PBEsol+D3(BJ) gives RbHgBiCl6 [P312] (remark: doubtful) a reciprocal of the direction-averaged inverse hole effective mass of 8.416 m_0. WC gives WRh [No. 51] a N(E) within ~0.2 eV of EF of 0.726 states/eV per atom and a mean Fermi velocity ⟨vF⟩ of 5.263 10⁵ m/s.